Computed values

orthorhombic CuAg4Ga2 intermetallic in Cmmm
functional: r2SCAN
calculated E_g: 0.00 eV

Hg2UF6 in P-31m
functional: r2SCAN+rVV10
number of electrons in occupied 5d states per Hg atom: 10
Hg 5d-band center vs. E_F (occupied states): -5.90 eV
number of electrons in occupied 6d states per U atom: 1.3
U 6d-band center vs. E_F (occupied states): -5.36 eV
number of electrons in occupied 5f states per U atom: 2.4
U 5f-band center vs. E_F (occupied states): -2.59 eV

orthorhombic BaCuO2Br in Cmcm
functional: r2SCAN
shear elastic modulus: 20.1 GPa
modulus of elasticity in tension: 52.6 GPa
negative ratio of transverse to axial strain: 0.31
density: 4.74 g/cc
inverse volume compressibility: 38.4 GPa
A^U: 1.8

orthorhombic La2Pd5Zn3 intermetallic in Ibam
functional: r2SCAN
electric field gradient (EFG) V_zz at lanthanum nuclei: -1.83 ×10²¹ V/m²
La-site field-gradient asymmetry parameter: 0.29
La quadrupolar coupling magnitude: 9.14 MHz
highest pure quadrupole resonance frequency of lanthanum: 1.94 MHz